Simulation summary

wurtzite GaN (P63mc), F on N's site next to Fe on Ga's site, charge +1, spin 2, about Cs symmetry, nucleus: Ga with 4 N at 1.92 to 1.96 Å, 3.21 Å from the atom with the most spin, mean of 2 alike | HSE06 (remark: the isotropic part lacks core polarization) | gallium-69 hyperfine parameter along the principal axis of weakest coupling: 11.8 MHz | intermediate-magnitude principal value of the ⁶⁹Ga hyperfine tensor: 12.6 MHz | ⁶⁹Ga principal hyperfine coupling constant (largest in magnitude): 15.6 MHz